According to DFT-r2SCAN, Na₂LiAlI₄ (I4/mmm) has an effective mass of electrons of 0.22 m₀.

At the DFT-r2SCAN level, BaCdBiH (P3m1) shows an effective mass of electrons of 0.07 m₀.

According to r²SCAN+D3(BJ), Be₂PdO₄ (Cmmm) has an effective mass of electrons of 0.65 m₀.

According to optB88-vdW, Ba2Ag2SeTeF2 (P4mm) has an effective mass of electrons of 0.27 m₀.

According to DFT-HSE06, In₂Ga₅Sb₄As₃ (Cm) has an effective mass of electrons of 0.03 m₀.

According to LMBJ, KLiCdS2 (P2/c) has an effective mass of electrons of 0.47 m₀.

At the DFT-PBEsol level, HgGa2Se2 (R-3m) shows an effective mass of electrons of 0.11 m₀.

At the DFT-PBEsol level, KBa₂SbO (P4/mmm) (remark: doubtful: the gap is so narrow that the bands may be inverted) shows an effective mass of electrons of 0.08 m₀.